Calculated properties

Calculations on Ca4Sb2Te in I-42d with r²SCAN + spin-orbit coupling yield an intrinsic charge-carrier density (n_i, 900 K) of 3.5e+16 per cm³. With HSE06, we obtain for KAl₂(PO₄)₂F·4H₂O in No. 32 an electronic dielectric constant of 2.33, a real part of the refractive index of 1.53, a linear birefringence of 0.011, a sub-gap reflectivity R of 0.043 and an electronic contribution to the polarizability of 18.0 Å³ per formula unit. In the lab, it shows a refractive index of 1.533 (orthorhombic, at 589 nm, greatest principal value). With r²SCAN + spin-orbit coupling, we obtain for holes in BaZr₂O₅ in No. 12 a thermopower S with 1e+18 carriers/cm³ at 900 K of 774 μV/K, a thermopower S with 1e+19 carriers/cm³ at 900 K of 576 μV/K, a thermopower S with 1e+20 carriers/cm³ at 900 K of 378 μV/K and a thermopower S with 1e+21 carriers/cm³ at 900 K of 190 μV/K. With r²SCAN + spin-orbit coupling, we obtain for electrons in Ba2BiScO5 in Cmc21 a thermopower S with 1e+18 carriers/cm³ at 900 K of -715 μV/K, a thermopower S with 1e+19 carriers/cm³ at 900 K of -516 μV/K, a thermopower S with 1e+20 carriers/cm³ at 900 K of -318 μV/K and a thermopower S with 1e+21 carriers/cm³ at 900 K of -122 μV/K.